| formula | space group | system | theory | calculated band gap [eV] |
|---|---|---|---|---|
| AgCu2PS4 | Pmn21, No. 31 | +2.4% uniaxial strain along [010], other dimensions held | GLLB-SC | 2.44 |
| Cd2SeTe2Zn | I-4m2, No. 119 | on the lattice of Hg2ZnSeTe2 | HISS | 1.85 |